Calculated properties

MnAgIn2Te4 (manganese silver indium telluride) (space group I-42m, #121) | HSE06 | maximum spin magnetic moment on a single atom 4.412 μ_B
(100)-oriented ε-HFeO2 surface (space group Pmn2_1, #31), 8.3 Å thick film | r²SCAN | maximum spin magnetic moment on a single atom 4.173 μ_B
(001)-oriented copper(II) hexafluorozirconate surface (space group C2/m, #12), 4.1 Å thick film | PBEsol+SOC | maximum spin magnetic moment on a single atom 0.718 μ_B | highest atom-resolved orbital moment mL in absolute value 0.048 μ_B
KIrF6, (11-20) film, about 8 Å thick (on the ordered crystal's own axes), with Cl for the outermost F | PBEsol (remark: doubtful) | maximum spin magnetic moment on a single atom 0.875 μ_B